Relaxed structures from a DFT study of these cases:
- an O vacancy with 2 N in place of 2 O beside it near the interface of amorphous SiO2 on amorphous InGaZnO4
- an O vacancy near the interface of amorphous SiO2 on amorphous InGaZnO4

They can include metastable forms and reference structures, such as a clean host or a free molecule. Learned potentials proposed many of the starting structures, and made any amorphous part.

A periodic cell (Ga20In20N2O147Si35Zn20, charge +4), relaxed in r2SCAN:
244
Lattice="11 0 0 0 11 0 0 0 26.3236" pbc="T T T"
O 7.396 10.003 0.003
Si 9.051 9.933 0.109
O 6.028 1.917 0.308
O 2.589 1.082 0.389
O 9.665 0.335 0.505
In 4.819 5.937 0.637
O 1.24 7.63 0.562
Ga 6.111 0.176 0.693
Zn 0.189 5.871 0.737
Zn 9.201 2.048 0.789
O 9.191 5.923 1.108
O 6.188 7.574 1.221
O 9.46 8.858 1.298
Ga 0.239 8.615 1.825
In 8.083 7.232 2.135
O 8.862 3.243 2.214
O 0.814 4.728 2.224
In 1.905 1.067 2.38
O 6.05 10.651 2.447
Zn 5.13 8.855 2.488
O 4.381 5.307 2.575
O 3.273 8.22 2.593
O 0.945 10.054 2.752
Ga 10.509 3.6 2.918
Zn 2.621 4.453 2.898
O 0.137 1.862 3.037
O 5.897 2.737 3.143
O 10.832 7.402 3.17
O 3.444 10.974 3.258
Zn 7.753 2.402 3.507
O 2.876 2.655 3.496
Ga 5.655 4.473 3.685
Ga 2.483 9.465 3.679
O 7.112 5.643 3.84
O 8.013 8.475 3.795
Zn 3.821 6.884 3.883
Zn 7.416 10.275 3.859
In 5.019 1.061 4.009
Zn 0.572 5.911 4.19
O 8.537 0.794 4.261
O 5.222 8.1 4.442
O 10.309 4.397 4.605
O 2.465 5.702 4.569
In 10.606 0.69 4.722
In 9.852 8.213 4.822
Zn 6.849 7.331 5.147
Ga 2.58 2.271 5.284
O 6.189 10.858 5.303
O 1.616 0.746 5.387
O 4.835 4.627 5.37
O 7.249 3.108 5.52
In 8.373 4.86 5.456
O 2.5 9.027 5.454
O 10.549 9.867 5.722
O 4.291 1.899 5.88
O 8.639 6.875 5.916
O 0.228 6.955 6.003
Zn 5.082 9.301 6.019
Ga 3.203 5.02 6.239
In 7.873 1.212 6.39
O 10.023 1.86 6.382
O 1.876 3.616 6.383
Zn 10.877 3.611 6.509
Ga 1.815 7.708 6.525
Ga 5.627 3.52 6.698
O 6.29 7.962 7.062
In 1.984 10.573 7.106
O 3.003 6.521 7.234
O 9.459 4.754 7.339
Ga 10.014 6.602 7.48
O 4.173 10.151 7.498
O 8.19 10.525 7.546
O 6.124 1.857 7.617
O 6.644 4.912 7.595
Zn 10.063 9.857 7.631
Ga 4.515 0.956 7.677
O 4.021 3.998 7.847
Ga 7.575 8.858 8.022
O 2.751 1.316 8.147
O 1.549 8.71 8.094
O 9.294 8.134 8.255
O 0.344 0.03 8.445
Zn 10.308 1.647 8.432
Ga 2.382 3.094 8.388
Zn 5.735 6.597 8.411
O 8.466 2.241 8.523
Ga 7.947 4.051 8.645
O 0.524 3.258 8.749
O 0.417 6.141 8.7
In 2.286 7.012 9.328
Ga 6.805 1.509 9.435
O 4.339 7.65 9.428
Ga 10.758 4.711 9.648
O 5.035 0.703 9.658
O 6.879 9.119 9.712
Zn 4.814 4.144 9.816
In 4.768 9.61 9.791
O 6.593 3.339 9.943
O 8.929 4.991 9.919
Zn 0.902 9.727 9.954
O 3.114 3.085 10.184
O 6.261 6.133 10.404
O 3.438 5.601 10.522
O 2.815 10.158 10.7
O 10.299 10.452 10.822
O 7.648 0.764 10.909
In 3.076 1.171 10.899
O 1.33 8.07 10.994
In 8.374 9.703 11.031
Ga 7.913 5.918 11.216
O 0.483 5.043 11.319
Ga 4.741 6.761 11.288
O 9.774 2.621 11.424
Zn 2.316 4.305 11.475
O 8.94 7.371 11.7
Ga 10.566 0.988 11.853
O 1.258 1.701 11.931
In 7.753 2.705 11.864
O 4.761 8.559 11.966
O 5.692 2.576 12.339
In 0.132 6.992 12.339
O 7.628 4.705 12.581
Zn 10.556 3.956 12.653
In 2.675 9.016 12.682
O 3.57 1.126 12.978
O 4.544 5.758 13.007
O 7.603 9.538 12.968
O 2.185 6.939 13.278
O 9.869 0.123 13.392
O 2.42 4.222 13.406
Si 5.062 1.541 13.463
Ga 5.732 9.209 13.501
O 5.906 0.167 13.601
Zn 8.523 7.925 13.618
O 10.407 8.48 13.685
O 1.338 10.277 13.678
In 5.933 4.295 13.839
O 10.37 5.594 13.756
Si 3.08 5.685 13.824
Zn 7.869 0.248 13.967
In 1.884 2.078 13.965
O 8.171 2.174 14.038
O 10.81 2.734 14.102
Si 10.821 9.984 14.131
O 6.582 7.679 14.271
O 4.05 9.241 14.437
O 5.031 2.586 14.68
Si 9.437 2.64 14.985
Si 9.792 5.546 15.278
O 3.374 5.746 15.404
O 8.633 6.728 15.359
O 9.083 4.121 15.526
O 6.373 5.287 15.51
Si 6.969 6.745 15.566
O 10.395 10.147 15.699
O 1.956 2.013 15.955
Si 4.014 9.705 16.02
O 9.717 1.66 16.227
O 5.37 10.573 16.194
O 7.886 10.881 16.275
O 10.919 5.782 16.389
O 2.716 10.559 16.411
Si 9.492 0.114 16.632
O 4.383 3.756 16.797
Si 3.569 5.133 16.9
O 6.579 7.472 16.936
O 4.129 8.46 17.02
Si 6.496 0.22 17.137
Si 2.385 0.996 17.12
O 6.243 1.809 17.286
O 2.112 4.852 17.545
Si 4.897 2.595 17.783
Si 0.617 5.411 17.8
Si 5.194 7.521 17.794
O 3.715 1.498 17.912
O 4.433 6.104 17.868
O 1.225 0.815 18.23
O 9.787 10.863 18.18
O 6.557 10.54 18.595
O 10.751 4.344 18.654
O 0.713 6.773 18.651
Si 10.907 0.579 19.13
O 5.23 3.341 19.169
O 5.694 8.113 19.213
O 10.259 1.968 19.637
O 2.704 8.14 19.691
Si 5.916 9.632 19.768
Si 10.569 3.495 20.015
Si 1.436 7.182 20.018
O 4.419 10.121 20.196
O 0.204 10.651 20.4
Si 4.908 3.933 20.615
O 5.052 5.545 20.752
O 1.967 5.897 20.859
O 0.41 8.052 20.916
Si 3.442 9.011 20.851
O 0.881 3.521 20.955
O 9.38 4.11 20.967
O 3.398 3.603 21.054
O 6.824 9.675 21.094
Si 2.087 4.415 21.493
Si 0.695 9.554 21.467
O 5.946 3.228 21.611
O 4.304 7.961 21.739
O 2.289 9.712 21.746
Si 5.093 6.589 21.981
O 6.665 6.831 22.271
Si 9.124 3.843 22.534
O 6.233 0.76 22.619
Si 6.809 10.241 22.622
Si 6.561 2.313 22.753
O 8.151 2.593 22.789
O 10.904 9.698 22.861
O 9.033 7.778 23.016
O 2.169 4.605 23.14
O 8.365 10.347 23.08
O 10.516 3.533 23.306
O 8.462 5.165 23.335
O 4.437 5.943 23.349
Si 7.862 6.722 23.306
Si 9.491 9.275 23.48
O 5.986 9.315 23.643
Si 3.038 5.585 24.095
O 5.959 2.897 24.152
N 3.219 1.039 24.34
O 2.197 6.928 24.514
Si 10.803 3.734 24.875
O 7.351 6.847 24.879
O 9.642 9.266 25.095
O 10.825 5.28 25.295
Si 2.568 2.177 25.373
O 1.139 2.897 25.366
In 5.995 8.509 25.477
O 2.307 9.559 25.466
Si 3.27 10.858 25.549
O 9.404 3.236 25.634
Si 5.62 3.116 25.669
O 3.832 3.381 25.675
N 3.368 4.869 25.704
In 8.373 5.121 25.74
Si 2.423 7.955 25.755
O 4.007 7.686 26.118
O 6.269 4.498 26.242
O 4.689 10.349 26.171

A periodic cell (Ga20In20N2O147Si35Zn20, charge +4), relaxed in r2SCAN:
244
Lattice="11 0 0 0 11 0 0 0 26.3236" pbc="T T T"
O 6.403 4.444 0.027
O 7.37 9.873 0.01
Si 9.033 9.93 0.144
O 4.267 2.805 0.286
O 6.794 1.842 0.415
In 4.734 5.809 0.446
O 1.273 7.812 0.449
O 2.174 0.616 0.507
Ga 6.199 0.145 0.713
O 9.491 0.338 0.683
Zn 8.882 2.062 0.722
Zn 0.212 5.979 0.752
O 9.227 5.963 1.095
O 6.113 7.505 1.184
O 9.48 8.812 1.274
Ga 0.271 8.673 1.803
In 8.012 7.223 2.076
O 8.832 3.27 2.244
O 0.823 4.736 2.19
In 1.873 1.062 2.425
Zn 5.09 8.797 2.445
O 6 10.589 2.441
O 4.347 5.295 2.466
O 3.216 8.235 2.605
Ga 10.494 3.604 2.869
Zn 2.616 4.407 2.879
O 0.867 10.06 2.885
O 0.164 1.913 3.141
O 5.89 2.722 3.118
O 10.914 7.404 3.125
O 3.412 10.968 3.331
Zn 7.75 2.386 3.507
O 2.901 2.635 3.515
Ga 5.62 4.473 3.61
Ga 2.448 9.466 3.726
O 7.078 5.641 3.799
Zn 3.801 6.849 3.812
O 7.999 8.457 3.753
Zn 7.382 10.254 3.849
In 4.997 1.063 4.003
Zn 0.586 5.897 4.154
O 8.506 0.766 4.272
O 5.2 8.058 4.411
O 2.47 5.674 4.544
O 10.308 4.412 4.576
In 10.59 0.648 4.711
In 9.861 8.189 4.747
Zn 6.839 7.326 5.117
Ga 2.56 2.246 5.292
O 4.826 4.613 5.325
O 6.154 10.833 5.293
O 1.591 0.729 5.435
In 8.366 4.849 5.391
O 7.242 3.099 5.516
O 2.525 9.012 5.495
O 10.505 9.831 5.714
O 4.279 1.893 5.892
O 8.626 6.867 5.86
O 0.216 6.948 5.98
Zn 5.029 9.279 5.99
Ga 3.199 5.006 6.213
In 7.86 1.199 6.381
O 10.01 1.845 6.372
O 1.862 3.606 6.38
Zn 10.857 3.605 6.454
Ga 1.794 7.691 6.532
Ga 5.618 3.511 6.665
O 6.271 7.948 7.027
In 1.985 10.559 7.134
O 2.982 6.496 7.227
O 9.434 4.746 7.302
Ga 9.993 6.589 7.445
O 4.176 10.142 7.507
O 6.122 1.848 7.61
O 6.615 4.905 7.591
Zn 10.041 9.838 7.613
O 8.168 10.526 7.562
Ga 4.511 0.952 7.674
O 4.014 3.989 7.828
Ga 7.55 8.849 7.996
O 1.536 8.695 8.108
O 2.746 1.305 8.172
O 9.264 8.114 8.227
O 0.317 0.011 8.447
Zn 10.306 1.647 8.405
Ga 2.37 3.091 8.374
Zn 5.711 6.583 8.392
O 8.464 2.239 8.515
Ga 7.937 4.048 8.617
O 0.514 3.25 8.746
O 0.397 6.139 8.679
In 2.275 6.989 9.322
Ga 6.807 1.496 9.42
O 4.328 7.636 9.414
Ga 10.746 4.708 9.629
O 5.033 0.694 9.659
O 6.861 9.094 9.693
Zn 4.813 4.135 9.794
In 4.753 9.6 9.772
O 6.59 3.324 9.936
O 8.916 4.982 9.901
Zn 0.892 9.704 9.949
O 3.11 3.086 10.175
O 6.243 6.115 10.4
O 3.426 5.598 10.524
O 2.802 10.149 10.689
O 10.295 10.423 10.827
O 7.648 0.749 10.896
In 3.07 1.165 10.882
O 1.329 8.053 10.998
In 8.362 9.68 11.007
Ga 7.901 5.907 11.2
O 0.473 5.038 11.302
Ga 4.731 6.749 11.289
O 9.766 2.603 11.418
Zn 2.307 4.298 11.467
O 8.923 7.367 11.684
Ga 10.561 0.972 11.843
In 7.741 2.701 11.845
O 1.251 1.69 11.925
O 4.747 8.549 11.961
In 0.124 6.981 12.338
O 5.689 2.587 12.357
Zn 10.552 3.942 12.632
O 7.619 4.699 12.572
In 2.667 9.004 12.677
O 7.586 9.531 12.947
O 3.564 1.127 12.966
O 4.525 5.755 13.02
O 2.17 6.932 13.306
O 9.863 0.11 13.383
O 2.399 4.218 13.397
Si 5.048 1.547 13.473
Ga 5.72 9.214 13.489
O 5.902 0.176 13.597
Zn 8.502 7.916 13.604
O 10.338 5.579 13.729
O 10.389 8.467 13.68
O 1.329 10.259 13.671
In 5.92 4.287 13.833
Si 3.064 5.671 13.842
Zn 7.866 0.239 13.939
In 1.888 2.088 13.96
O 8.169 2.158 14.02
O 10.81 2.733 14.094
Si 10.813 9.968 14.123
O 6.564 7.687 14.273
O 4.045 9.272 14.427
O 4.984 2.591 14.694
Si 9.431 2.63 14.967
Si 9.761 5.529 15.252
O 8.611 6.715 15.344
O 3.352 5.687 15.428
O 9.048 4.106 15.499
O 6.346 5.284 15.502
Si 6.947 6.74 15.559
O 10.395 10.138 15.691
O 2.017 2.067 15.955
Si 4.021 9.743 16.008
O 9.734 1.66 16.212
O 5.378 10.607 16.189
O 7.895 10.896 16.261
O 10.899 5.742 16.351
O 2.731 10.604 16.409
Si 9.502 0.115 16.621
O 4.407 3.794 16.948
O 6.564 7.451 16.938
Si 3.533 5.138 16.953
O 4.136 8.492 16.995
Si 6.512 0.247 17.126
Si 2.416 1.041 17.127
O 6.261 1.835 17.294
O 2.063 4.86 17.586
Si 0.57 5.462 17.794
Si 5.178 7.549 17.791
Si 4.939 2.601 17.88
O 4.372 6.159 17.897
O 3.736 1.516 17.955
O 1.229 0.872 18.209
O 9.808 10.876 18.169
O 0.689 6.905 18.505
O 6.593 10.569 18.581
O 10.652 4.495 18.725
Si 10.908 0.638 19.105
O 5.701 8.162 19.194
O 5.346 3.226 19.318
O 10.231 2.033 19.558
O 2.694 8.249 19.596
Si 5.928 9.681 19.753
Si 1.417 7.29 19.879
Si 10.498 3.543 20.028
O 4.43 10.192 20.151
O 0.22 10.754 20.404
O 1.942 5.952 20.624
Si 4.914 3.931 20.694
O 5.113 5.543 20.737
O 0.405 8.131 20.821
Si 3.45 9.069 20.781
O 0.832 3.577 20.922
O 3.349 3.674 20.954
O 9.316 4.013 21.076
O 6.823 9.736 21.088
Si 2.044 4.517 21.352
Si 0.702 9.611 21.43
O 4.349 8.004 21.612
O 2.303 9.744 21.704
O 5.771 3.296 21.904
Si 5.138 6.643 21.921
O 6.712 6.841 22.256
Si 6.814 10.275 22.625
O 6.212 0.788 22.668
Si 9.128 3.825 22.666
O 10.912 9.729 22.826
Si 6.452 2.336 22.979
O 2.075 4.819 22.959
O 8.032 2.705 23.056
O 9.038 7.837 23.076
O 8.372 10.404 23.069
O 4.416 6.078 23.279
Si 7.882 6.758 23.33
O 10.536 3.486 23.413
O 8.549 5.223 23.404
Si 9.508 9.347 23.49
O 6.009 9.306 23.619
Si 2.97 5.734 23.944
O 5.764 2.67 24.441
O 2.169 7.096 24.361
N 2.993 1.542 24.677
O 7.323 6.845 24.886
Si 10.924 3.775 24.963
O 9.693 9.406 25.098
O 2.497 9.664 25.161
N 3.371 4.786 25.333
O 10.991 5.338 25.302
In 5.954 8.483 25.444
O 1.354 3.054 25.511
Si 3.02 3.119 25.496
Si 2.443 8.1 25.604
Si 3.147 0.065 25.689
O 9.55 3.317 25.765
In 8.404 5.134 25.753
Si 5.815 2.943 26.033
O 3.996 7.702 26.055
O 4.694 10.7 26.07

A periodic cell (Ga20In20N2O147Si35Zn20, charge +3, net moment 1 μB), relaxed in r2SCAN:
244
Lattice="11 0 0 0 11 0 0 0 26.3236" pbc="T T T"
O 6.691 4.453 0.084
Si 9.259 10.091 0.114
O 6.451 1.864 0.234
O 7.561 9.988 0.176
O 9.691 0.578 0.413
O 4.65 10.084 0.417
O 1.506 7.443 0.512
Zn 8.762 2.153 0.6
Zn 0.355 5.823 0.589
Ga 6.194 0.14 0.757
In 5.352 5.861 0.9
O 1.931 10.359 0.971
O 9.447 5.979 1.064
O 6.643 7.467 1.117
O 9.938 9.071 1.217
Ga 0.859 8.723 1.909
In 8.608 7.576 1.958
O 0.885 4.625 2.098
O 8.86 3.233 2.174
In 1.816 0.921 2.35
O 4.353 5.346 2.615
Zn 4.598 9.389 2.599
O 6.08 10.874 2.552
Ga 10.515 3.593 2.841
Zn 2.627 4.349 2.913
O 2.635 8.408 2.855
O 5.907 2.818 3.135
O 10.844 7.471 3.092
O 0.249 1.942 3.194
O 0.667 10.188 3.275
O 3.479 10.902 3.373
Zn 7.768 2.42 3.506
O 2.941 2.518 3.457
O 8.096 8.549 3.725
Ga 5.601 4.5 3.785
Zn 3.635 7.004 3.782
O 7.014 5.658 3.935
Zn 7.366 10.289 3.925
In 5.029 1.165 4.051
Zn 0.547 5.962 4.101
O 5.083 8.229 4.218
Ga 2.234 9.756 4.177
O 8.52 0.814 4.309
O 10.279 4.457 4.516
O 2.426 5.66 4.515
In 10.601 0.604 4.726
In 9.908 8.271 4.808
Zn 6.792 7.414 4.908
Ga 2.546 2.183 5.264
O 6.124 10.865 5.347
O 1.706 0.57 5.429
O 4.76 4.593 5.428
In 8.347 4.923 5.417
O 7.228 3.137 5.552
O 2.65 8.982 5.745
O 4.256 1.899 5.927
O 8.636 6.945 5.869
O 10.585 9.836 5.879
O 0.233 6.954 5.995
Zn 4.98 9.301 5.99
Ga 3.114 4.988 6.209
O 1.84 3.549 6.318
In 7.893 1.255 6.415
O 10.074 1.856 6.362
Zn 10.84 3.637 6.398
Ga 5.602 3.529 6.744
Ga 1.757 7.674 6.674
O 6.226 7.954 6.92
O 9.424 4.762 7.293
O 2.934 6.431 7.287
In 1.983 10.551 7.297
Ga 9.953 6.621 7.444
O 8.153 10.538 7.544
O 4.201 10.16 7.596
Ga 4.525 0.966 7.707
O 6.118 1.877 7.656
O 6.596 4.911 7.659
Zn 10.018 9.871 7.753
O 3.981 3.973 7.879
Ga 7.509 8.852 7.903
O 2.761 1.314 8.236
O 1.525 8.673 8.238
O 9.206 8.121 8.264
Zn 10.337 1.688 8.404
Ga 2.375 3.096 8.431
Zn 5.702 6.625 8.367
O 0.33 0.048 8.52
O 8.465 2.239 8.514
Ga 7.94 4.043 8.64
O 0.535 3.286 8.734
O 0.361 6.177 8.697
In 2.271 6.945 9.401
O 4.321 7.638 9.424
Ga 6.817 1.49 9.475
Ga 10.768 4.722 9.646
O 6.82 9.096 9.613
O 5.038 0.715 9.714
Zn 4.821 4.142 9.803
In 4.744 9.61 9.775
O 8.935 4.96 9.914
O 6.592 3.319 9.999
Zn 0.881 9.656 10.033
O 3.112 3.075 10.23
O 6.283 6.157 10.381
O 3.487 5.579 10.54
O 2.815 10.118 10.732
O 10.22 10.331 10.796
In 3.053 1.138 10.852
O 7.646 0.751 10.959
In 8.296 9.614 10.969
O 1.378 8.015 11.073
Ga 7.93 5.923 11.182
O 0.562 5.02 11.282
Ga 4.771 6.777 11.267
O 9.802 2.598 11.401
Zn 2.404 4.292 11.551
Ga 10.472 0.908 11.734
O 8.947 7.371 11.664
O 1.211 1.51 11.89
In 7.799 2.732 11.866
O 4.775 8.55 11.995
In 0.156 6.918 12.348
O 5.709 2.619 12.483
Zn 10.766 3.828 12.642
O 7.608 4.728 12.553
In 2.695 8.978 12.715
O 7.563 9.494 12.917
O 3.582 1.092 12.95
O 4.553 5.816 13.013
O 9.9 0.08 13.363
O 2.416 4.276 13.44
O 2.184 6.973 13.399
Si 5.043 1.485 13.487
Ga 5.747 9.166 13.547
O 10.3 5.502 13.639
Zn 8.534 7.901 13.583
O 5.899 0.151 13.687
O 10.447 8.434 13.659
Zn 7.892 0.234 13.794
In 5.964 4.436 13.824
O 1.357 10.286 13.781
Si 3.094 5.697 13.863
In 1.724 1.566 13.959
O 8.211 2.14 14.006
O 10.874 2.635 14.147
Si 10.803 9.932 14.126
O 6.607 7.694 14.385
O 4.052 9.219 14.488
O 5.082 2.646 14.644
Si 9.47 2.57 14.977
Si 9.818 5.483 15.185
O 8.69 6.678 15.35
O 3.518 5.715 15.426
O 9.142 4.059 15.522
O 6.432 5.266 15.565
Si 7.042 6.725 15.628
O 10.356 10.065 15.682
O 2.261 1.873 15.849
Si 4.043 9.608 16.091
O 9.687 1.565 16.219
O 0.062 5.75 16.159
O 5.369 10.515 16.272
O 7.884 10.748 16.419
O 2.743 10.413 16.583
Si 9.482 0.02 16.651
O 4.403 3.673 16.857
Si 3.663 5.102 16.923
O 6.715 7.401 17.048
O 4.234 8.33 17.04
Si 2.489 0.941 17.127
Si 6.501 0.142 17.218
O 6.284 1.746 17.285
O 2.176 4.952 17.544
Si 0.651 5.467 17.63
Si 4.962 2.526 17.838
O 4.57 6.003 17.93
Si 5.305 7.436 17.859
O 3.783 1.425 17.998
O 1.232 0.954 18.139
O 9.9 10.757 18.174
O 10.755 4.381 18.424
O 0.573 6.867 18.433
O 6.476 10.527 18.713
Si 10.933 0.67 19.039
O 5.388 3.225 19.235
O 5.73 8.054 19.298
O 10.11 2.02 19.378
O 2.588 8.027 19.662
Si 10.483 3.53 19.761
Si 1.152 7.294 19.86
Si 5.85 9.583 19.866
O 4.316 9.961 20.253
O 3.203 4.118 20.398
O 0.347 10.956 20.414
Si 4.79 3.939 20.535
O 0.162 8.334 20.602
O 0.784 3.444 20.724
O 9.309 4.222 20.658
O 5.376 5.426 20.818
O 1.357 6.004 20.824
Si 3.337 8.829 20.859
Si 1.868 4.523 21.18
O 6.684 9.702 21.238
Si 0.625 9.694 21.362
O 4.128 7.712 21.742
O 2.2 9.566 21.742
O 5.097 3.004 21.815
Si 5.131 6.486 22.009
O 7.728 2.871 22.238
Si 8.919 3.951 22.194
O 6.589 7.06 22.352
Si 6.267 2.388 22.717
O 10.829 9.862 22.744
O 6.096 0.803 22.758
O 2.141 4.486 22.803
Si 6.717 10.306 22.753
O 9.027 7.938 22.933
O 10.223 3.446 23.021
O 8.468 5.308 23.005
O 8.292 10.484 23.109
Si 7.907 6.825 23.207
O 4.529 5.664 23.314
Si 9.459 9.429 23.437
Si 3.098 5.188 23.895
O 5.967 9.419 23.87
O 6.051 3.011 24.205
Si 10.559 3.573 24.592
O 2.366 6.466 24.575
O 7.516 6.846 24.808
O 0.836 2.577 24.9
N 3.284 3.829 25.042
O 9.686 9.414 25.033
Si 2.399 2.364 25.12
O 10.81 5.072 25.154
O 2.767 9.142 25.189
O 9.147 3.212 25.365
N 3.138 1.043 25.616
In 6.181 8.44 25.609
In 8.575 5.251 25.714
Si 2.696 7.594 25.697
Si 5.896 3.17 25.762
O 4.348 3.856 26.043
Si 3.096 10.447 26.125
O 4.253 7.259 26.156

A periodic cell (Ga20In20N2O147Si35Zn20, charge +1, net moment 1 μB), relaxed in r2SCAN:
244
Lattice="11 0 0 0 11 0 0 0 26.3236" pbc="T T T"
O 6.706 4.431 0.103
Si 9.236 10.074 0.093
O 6.463 1.842 0.232
O 7.544 9.975 0.171
O 9.677 0.569 0.326
O 4.657 10.018 0.384
O 1.539 7.424 0.527
Zn 8.772 2.136 0.624
Zn 0.365 5.842 0.612
Ga 6.167 0.12 0.736
In 5.379 5.839 0.931
O 1.928 10.291 0.893
O 9.459 5.982 1.097
O 6.687 7.432 1.113
O 9.932 9.088 1.203
Ga 0.897 8.814 1.886
In 8.639 7.594 1.984
In 1.856 1.151 2.086
O 8.897 3.223 2.179
O 0.875 4.729 2.181
O 6.051 10.91 2.53
O 4.352 5.416 2.643
Zn 4.53 9.46 2.585
Ga 10.526 3.634 2.883
Zn 2.634 4.404 2.93
O 2.635 8.502 2.863
O 5.932 2.892 3.11
O 10.844 7.539 3.084
O 0.642 10.284 3.208
O 3.439 0.034 3.262
O 0.361 2.056 3.289
Zn 7.773 2.474 3.528
O 3.054 2.643 3.531
O 8.098 8.598 3.729
Ga 5.589 4.551 3.803
Zn 3.604 7.093 3.801
Zn 7.333 10.334 3.905
In 4.988 1.254 4.005
O 7.012 5.705 3.954
Zn 0.542 6.011 4.069
Ga 2.204 9.939 4.143
O 5.084 8.29 4.197
O 8.527 0.839 4.287
O 10.239 4.53 4.53
O 2.422 5.736 4.536
In 10.623 0.643 4.665
In 9.921 8.324 4.807
Zn 6.784 7.468 4.894
Ga 2.542 2.233 5.261
O 6.084 10.929 5.302
O 1.741 0.595 5.415
O 4.767 4.644 5.448
O 7.238 3.163 5.534
In 8.308 4.984 5.475
O 2.636 9.048 5.677
O 4.264 1.951 5.94
O 8.648 7.008 5.888
O 10.61 9.892 5.862
O 0.246 7.007 5.995
Zn 4.971 9.35 5.951
Ga 3.11 5.026 6.208
O 10.11 1.88 6.332
O 1.838 3.594 6.333
Zn 10.837 3.674 6.347
In 7.922 1.287 6.391
Ga 1.79 7.73 6.63
Ga 5.584 3.535 6.744
O 6.215 7.969 6.893
O 9.459 4.803 7.302
O 2.948 6.48 7.274
In 1.974 10.581 7.282
Ga 9.986 6.667 7.443
O 8.14 10.536 7.483
O 6.13 1.874 7.625
O 6.638 4.939 7.597
O 4.2 10.165 7.574
Ga 4.522 0.974 7.684
Zn 10.012 9.917 7.727
O 3.996 4.014 7.901
Ga 7.514 8.847 7.871
O 2.761 1.339 8.191
O 1.549 8.701 8.219
Zn 5.698 6.618 8.347
O 9.228 8.162 8.272
Zn 10.367 1.728 8.389
O 8.489 2.253 8.45
Ga 2.399 3.11 8.447
O 0.325 0.068 8.516
Ga 7.949 4.05 8.623
O 0.375 6.208 8.706
O 0.561 3.305 8.769
Ga 6.817 1.486 9.417
In 2.288 6.973 9.385
O 4.343 7.623 9.416
Ga 10.765 4.749 9.63
O 6.832 9.066 9.586
O 5.036 0.712 9.673
In 4.754 9.604 9.747
O 6.622 3.325 9.918
Zn 4.841 4.131 9.862
O 8.936 4.953 9.913
Zn 0.917 9.687 10.034
O 3.143 3.068 10.24
O 6.259 6.094 10.4
O 3.445 5.588 10.566
O 2.841 10.137 10.721
O 7.67 0.702 10.839
In 3.131 1.149 10.949
In 8.343 9.627 10.906
O 10.286 10.347 10.851
O 1.385 8.017 11.065
Ga 7.909 5.861 11.217
O 0.516 5.013 11.299
Ga 4.764 6.732 11.306
O 9.757 2.544 11.401
Zn 2.333 4.278 11.518
O 8.95 7.313 11.653
Ga 10.558 0.922 11.814
In 7.736 2.657 11.827
O 1.261 1.625 11.933
O 4.763 8.514 11.988
O 5.699 2.504 12.312
In 0.143 6.927 12.344
Zn 10.561 3.862 12.602
O 7.606 4.651 12.575
In 2.697 8.952 12.713
O 7.582 9.488 12.836
O 3.589 1.108 13.025
O 4.571 5.718 13.032
O 9.914 0.081 13.395
O 2.446 4.182 13.444
O 2.196 6.884 13.352
Si 5.096 1.53 13.498
Zn 8.519 7.901 13.547
Ga 5.757 9.194 13.501
O 5.918 0.13 13.63
O 10.282 5.515 13.665
O 10.413 8.417 13.666
O 1.367 10.201 13.716
Zn 7.899 0.213 13.753
In 5.951 4.218 13.884
Si 3.119 5.639 13.859
In 1.887 2.023 13.973
O 8.203 2.117 14.012
O 10.845 2.689 14.12
Si 10.835 9.915 14.116
O 6.624 7.719 14.336
O 4.075 9.195 14.477
O 5.09 2.525 14.743
Si 9.462 2.559 14.973
Si 9.775 5.473 15.203
O 3.448 5.69 15.439
O 8.655 6.665 15.374
O 9.105 4.043 15.534
O 6.372 5.288 15.523
Si 6.999 6.73 15.582
O 10.387 10.044 15.681
O 2.058 1.997 15.957
Si 4.048 9.66 16.053
O 9.709 1.553 16.212
O 0.013 5.728 16.198
O 5.397 10.526 16.25
O 7.907 10.738 16.444
O 2.752 10.511 16.468
Si 9.511 0.005 16.637
O 4.396 3.721 16.928
Si 3.629 5.117 16.947
O 6.646 7.44 16.985
Si 2.465 0.989 17.117
O 4.178 8.419 17.07
Si 6.514 0.151 17.213
O 6.318 1.754 17.312
O 2.146 4.955 17.579
Si 0.614 5.437 17.659
Si 4.977 2.532 17.823
Si 5.26 7.485 17.829
O 4.51 6.068 17.926
O 3.797 1.43 17.955
O 1.289 0.884 18.226
O 9.931 10.725 18.161
O 10.739 4.333 18.451
O 0.525 6.824 18.487
O 6.448 10.532 18.713
Si 10.949 0.615 19.059
O 5.4 3.183 19.252
O 5.728 8.054 19.279
O 10.117 1.963 19.393
O 2.574 7.971 19.693
Si 10.482 3.472 19.784
Si 1.145 7.229 19.904
Si 5.835 9.575 19.859
O 4.298 9.921 20.27
O 3.197 4.034 20.425
O 0.305 10.885 20.444
Si 4.79 3.884 20.548
O 0.781 3.38 20.747
O 9.31 4.156 20.688
O 0.162 8.263 20.662
O 5.341 5.383 20.833
O 1.366 5.932 20.853
Si 3.332 8.78 20.881
Si 1.871 4.447 21.218
O 6.672 9.69 21.231
Si 0.622 9.637 21.396
O 5.122 2.958 21.826
O 4.114 7.662 21.771
O 2.2 9.526 21.76
Si 5.1 6.42 22.045
Si 8.932 3.902 22.232
O 7.748 2.814 22.283
O 6.559 6.995 22.377
O 6.103 0.768 22.803
Si 6.275 2.353 22.753
O 2.135 4.405 22.836
O 10.838 9.799 22.784
Si 6.724 10.274 22.754
O 8.996 7.899 22.907
O 8.465 5.271 23.001
O 10.241 3.421 23.064
O 8.308 10.458 23.072
Si 7.891 6.778 23.217
O 4.502 5.581 23.34
Si 9.442 9.379 23.432
O 6.007 9.359 23.863
Si 3.085 5.077 23.953
O 6.048 3.007 24.222
Si 10.569 3.545 24.643
O 2.36 6.374 24.607
O 7.522 6.809 24.817
O 0.825 2.548 24.974
O 9.631 9.344 25.028
N 3.258 3.755 25.143
O 2.807 9.042 25.126
O 10.807 5.055 25.191
N 3.183 0.906 25.421
Si 2.356 2.288 25.392
O 9.134 3.205 25.385
In 6.174 8.411 25.629
Si 2.715 7.523 25.698
Si 5.901 3.155 25.784
In 8.586 5.241 25.759
O 4.367 3.831 26.098
O 4.278 7.196 26.145
Si 3.092 10.363 26.055
